ZnInGaO₄ (zinc indium gallium oxide) in #160, substitutional scandium impurity at the zinc site, ordered model, charge +1, no free-carrier scattering, 1e20 defects/cm³ by PBEsol (partly with r²SCAN force constants) + T-matrix and Boltzmann transport (remark: the same calculation in r2SCAN missed its lab check on dopants that give free carriers; the defect's scattering is probably a little low; the real, disordered material conducts heat much less well) => average inverse relaxation time for phonon-defect scattering at 0.5 THz 0.0039 ns⁻¹, average inverse relaxation time for phonon-defect scattering at 1 THz 0.056 ns⁻¹, average inverse relaxation time for phonon-defect scattering at 1.5 THz 0.30 ns⁻¹, average inverse relaxation time for phonon-defect scattering at 2 THz 1.2 ns⁻¹
wurtzite InN in #186, substitutional yttrium impurity at the indium site, neutral, 1e20 defects/cm³ by PBEsol (partly with r²SCAN force constants) + T-matrix and Boltzmann transport (remark: the same calculation in r2SCAN missed its lab check; the host's gap nearly or wholly closes in this functional) => average inverse relaxation time for phonon-defect scattering at 0.5 THz 0.021 ns⁻¹, average inverse relaxation time for phonon-defect scattering at 1 THz 0.30 ns⁻¹, average inverse relaxation time for phonon-defect scattering at 1.5 THz 1.4 ns⁻¹, average inverse relaxation time for phonon-defect scattering at 2 THz 4.1 ns⁻¹, average inverse relaxation time for phonon-defect scattering at 3 THz 6.3 ns⁻¹, average inverse relaxation time for phonon-defect scattering at 4 THz 15 ns⁻¹
monoclinic O₂Zr in #14, vacancy on Zr's site, charge -4, no free-carrier scattering, 1e20 defects/cm³ by HSE06 (partly with r²SCAN force constants) + T-matrix and Boltzmann transport (remark: the same calculation in r2SCAN missed its lab check on dopants that give free carriers; the defect's scattering is probably a little low; the change in the bonds probably reaches beyond the atoms calculated; the host's anharmonic force constants fit less well than usual; a lower structure may have been missed; this charge state may not be the stable one) => average inverse relaxation time for phonon-defect scattering at 1.5 THz 17 ns⁻¹, average inverse relaxation time for phonon-defect scattering at 2 THz 63 ns⁻¹
rutile O₂Sn in #136, interstitial magnesium, charge +2, no free-carrier scattering, 1e20 defects/cm³ by r²SCAN + T-matrix and Boltzmann transport (remark: this method missed its lab check on dopants that give free carriers; the defect's scattering is probably a little low) => average inverse relaxation time for phonon-defect scattering at 1.5 THz 2.3 ns⁻¹, average inverse relaxation time for phonon-defect scattering at 2 THz 8.9 ns⁻¹, average inverse relaxation time for phonon-defect scattering at 3 THz 81 ns⁻¹, average inverse relaxation time for phonon-defect scattering at 4 THz 94 ns⁻¹, average inverse relaxation time for phonon-defect scattering at 6 THz 110 ns⁻¹, average inverse relaxation time for phonon-defect scattering at 8 THz 130 ns⁻¹
bixbyite In2O3 in Ia-3, Na on In's site, C2-symmetric In site, charge -2, no free-carrier scattering, 1e20 defects/cm³ by PBEsol (partly with r²SCAN force constants) + T-matrix and Boltzmann transport (remark: the same calculation in r2SCAN missed its lab check on dopants that give free carriers; the defect's scattering is probably a little low; the change in the bonds probably reaches beyond the atoms calculated) => average inverse relaxation time for phonon-defect scattering at 0.5 THz 0.030 ns⁻¹, average inverse relaxation time for phonon-defect scattering at 1 THz 0.43 ns⁻¹, average inverse relaxation time for phonon-defect scattering at 1.5 THz 2.0 ns⁻¹, average inverse relaxation time for phonon-defect scattering at 2 THz 6.2 ns⁻¹, average inverse relaxation time for phonon-defect scattering at 3 THz 27 ns⁻¹, average inverse relaxation time for phonon-defect scattering at 4 THz 59 ns⁻¹
wurtzite ZnO in P63mc, Mn on Zn's site, charge +1, 4 unpaired electrons, no free-carrier scattering, 1e20 defects/cm³ by HSE06 (partly with r²SCAN force constants) + T-matrix and Boltzmann transport (remark: the same calculation in r2SCAN missed its lab check on dopants that give free carriers; the defect's scattering is probably a little low; leaves out scattering by the defect's spin or reorientation; from a small supercell, whose images affect the defect strongly) => average inverse relaxation time for phonon-defect scattering at 1.5 THz 4.5 ns⁻¹, average inverse relaxation time for phonon-defect scattering at 2 THz 15 ns⁻¹, average inverse relaxation time for phonon-defect scattering at 3 THz 31 ns⁻¹, average inverse relaxation time for phonon-defect scattering at 4 THz 29 ns⁻¹
4H-CSi, substitutional chromium impurity at the carbon site, 4H polytype, quasi-cubic (k) C site, neutral, 2 unpaired electrons, Cr relaxed off the site, like an interstitial beside a vacancy, 1e20 defects/cm³ by r²SCAN + T-matrix and Boltzmann transport (remark: this method missed its lab check; leaves out scattering by the defect's spin or reorientation) => average inverse relaxation time for phonon-defect scattering at 2 THz 0.64 ns⁻¹, average inverse relaxation time for phonon-defect scattering at 3 THz 4.2 ns⁻¹, average inverse relaxation time for phonon-defect scattering at 4 THz 23 ns⁻¹, average inverse relaxation time for phonon-defect scattering at 6 THz 360 ns⁻¹, average inverse relaxation time for phonon-defect scattering at 8 THz 210 ns⁻¹, average inverse relaxation time for phonon-defect scattering at 12 THz 170 ns⁻¹
zinc-blende AlAs, substitutional chromium impurity at the aluminum site, charge -1, 4 unpaired electrons, no free-carrier scattering, 1e20 defects/cm³ by r²SCAN + T-matrix and Boltzmann transport (remark: this method missed its lab check on dopants that give free carriers; the defect's scattering is probably a little low; leaves out scattering by the defect's spin or reorientation) => average inverse relaxation time for phonon-defect scattering at 0.5 THz 0.40 ns⁻¹, average inverse relaxation time for phonon-defect scattering at 1 THz 14 ns⁻¹, average inverse relaxation time for phonon-defect scattering at 1.5 THz 210 ns⁻¹, average inverse relaxation time for phonon-defect scattering at 2 THz 200 ns⁻¹, average inverse relaxation time for phonon-defect scattering at 3 THz 84 ns⁻¹, average inverse relaxation time for phonon-defect scattering at 4 THz 71 ns⁻¹
α-Al₂O₃ in #167, substitutional scandium impurity at the aluminum site, charge -1, 1 unpaired electron, no free-carrier scattering, 1e20 defects/cm³ by PBEsol (partly with r²SCAN force constants) + T-matrix and Boltzmann transport (remark: the same calculation in r2SCAN missed its lab check on dopants that give free carriers; the defect's scattering is probably a little low; leaves out scattering by the defect's spin or reorientation; sensitive to a small gap between the defect's levels) => average inverse relaxation time for phonon-defect scattering at 2 THz 0.39 ns⁻¹, average inverse relaxation time for phonon-defect scattering at 3 THz 2.2 ns⁻¹, average inverse relaxation time for phonon-defect scattering at 4 THz 9.5 ns⁻¹, average inverse relaxation time for phonon-defect scattering at 6 THz 140 ns⁻¹, average inverse relaxation time for phonon-defect scattering at 8 THz 100 ns⁻¹, average inverse relaxation time for phonon-defect scattering at 12 THz 130 ns⁻¹
α-Ga₂O₃ in #167, substitutional copper impurity at the gallium site, neutral, 2 unpaired electrons, 1e20 defects/cm³ by PBEsol (partly with r²SCAN force constants) + T-matrix and Boltzmann transport (remark: the same calculation in r2SCAN missed its lab check; leaves out scattering by the defect's spin or reorientation) => average inverse relaxation time for phonon-defect scattering at 1.5 THz 0.13 ns⁻¹, average inverse relaxation time for phonon-defect scattering at 2 THz 0.44 ns⁻¹, average inverse relaxation time for phonon-defect scattering at 3 THz 3.2 ns⁻¹, average inverse relaxation time for phonon-defect scattering at 4 THz 13 ns⁻¹, average inverse relaxation time for phonon-defect scattering at 6 THz 16 ns⁻¹, average inverse relaxation time for phonon-defect scattering at 8 THz 16 ns⁻¹